Calculated properties

formula  symmetry  system  method  remark  result
IrTaO₄ (101) surface  I4₁md  -  r2SCAN  may be polar  surface energy 1.80 J/m2
Sc₆Te₃Se₂  C2/m  -  r2SCAN  -  volume 24.0 Å³/atom
Pd₁₅P₂ (202̄5) surface  R3̄  -  r2SCAN+rVV10  -  surface energy 1.77 J/m2
Pd₃AuSn₂  P3̄m1  -  r2SCAN  -  density 12.04 g/cm³; energy above competing phases 46 meV/atom; cohesive energy 4.09 eV/atom; states at Fermi level 0.38 per eV per atom
CaFe₃Ti₄O₁₂ (110) surface  Im3̄  -  r2SCAN+U  with the H2O split  adsorption energy of H2O on a metal or metalloid ion -1.44 eV; adsorption energy of H2O on a metal or metalloid ion less that of NH3 -0.38 eV
IrTe2  P-3m1  -  r2SCAN+D4  -  shear modulus 26 GPa; Young's modulus 69 GPa
Ca₂Au₆Sb  P3̄m1  neutral vacant Ca site  r2SCAN  -  change of the net moment by a vacancy 0.00 μB
Ga₃AsTeSe₂ (010) surface  Cm  -  r2SCAN+rVV10  -  ionization energy 5.42 eV
SrAu₂  Imma  -  r2SCAN+rVV10  -  mean surface energy of the equilibrium shape 0.869 J/m²; share of the equilibrium shape on its main form of face 48 %; flatness of the equilibrium shape 1.24; elongation of the equilibrium shape 1; sphericity of the equilibrium shape 0.93; formation energy of a 5 nm particle -0.587 eV per atom
ZnGa₂GeN₄ (100) surface  Pmn2₁  -  r2SCAN+rVV10  -  surface energy 2.16 J/m2
thorite (ThSiO₄)  -  -  HSE06  -  net moment 0.00 μB/atom
Ni₃O₄  Cmmm  -  r2SCAN+U+rVV10  -  density 5.81 g/cm³; energy above competing phases 18 meV/atom